Calculations on Si3Sn in Cm (on the lattice of Ga3Sn) with PBEsol yield a minimum optical phonon frequency ω_min at the Γ point (imaginary modes negative) of 91.65 cm-1. Calculations on monoclinic ordered Sc0.5In0.5N in C2/m ((001) in-plane biaxial strain of +3%, no out-of-plane cell relaxation) with PBEsol yield a hole effective mass (harmonic mean over directions) of 0.594 m_0 and an average in-plane normal stress (+ tensile, − compressive) of 11.52 GPa. In experiments on Si3N4 (amorphous), the electron mass is 0.5 m_e (film, approximate value). With vdW-DF-cx, we obtain for α-Si3N4 (biaxially strained by +1.6% in the (0001) plane) an effective mass of electrons of 0.70 m_0. With PBE+U, we obtain for tetragonal Sr2MgCr2O7 in P-42_1m a formation energy per atom of -2.66 eV atom⁻¹.